Simulation summary

formula & symmetry & system & method & remark & C$_Q$(¹⁴N) [MHz] & site spin magnetisation (Voronoi-cell integration) [electrons] \\
\hline
beta-Si3N4 & P63/m & Ge on N's site, charge -2, spin 1/2, on the N site with 3 Si at a mean 1.74 Å, about Cs symmetry, nucleus: N with 3 Si at 1.67 to 1.83 Å, 1.83 Å from the atom with the most spin, mean of 2 alike & r2SCAN on HSE06 geometries & this charge is never the stable one & -1.78 & 0.101 \\
sinoite (disilicon dinitride oxide) & - & B$_\text{Si}$-V$_\text{N}$ pair, charge -1, spin 1/2, about C1 symmetry, nucleus: N with 3 Si at 1.71 to 1.83 Å, 3.2 Å from the atom with the most spin & r2SCAN on HSE06 geometries & this charge is never the stable one & -2.24 & 0.043 \\